Computed values

When LaRu2In2C [P4/mmm] is calculated with DFT-LDA (remark: doubtful: it includes the strain energy of another functional's geometry), the enthalpy of formation is -0.16 eV atom⁻¹.
We ran GGA-PBEsol on germanium diselenide [I-42d] (+1.5% biaxial strain in the (110) plane) and found that its ε_s is 11.8.
We ran r²SCAN on trigonal barium disilicide (-0.75% biaxial strain in the (11-20) plane) and found that its electronic density of states near the Fermi level (within about 0.2 eV) is 0.291 states/eV per atom, its average electron speed at the Fermi level is 5.693 10⁵ m/s, its direction-averaged ω_p is 3.546 eV, its strain energy E_s is 1.077 meV atom⁻¹ and its mean in-plane stress (negative in compression) is -0.861 GPa.
When ordered CdS0.75Se0.25 [R3m] is calculated with r2SCAN+rVV10, the V/N is 25.8 Å^3/atom.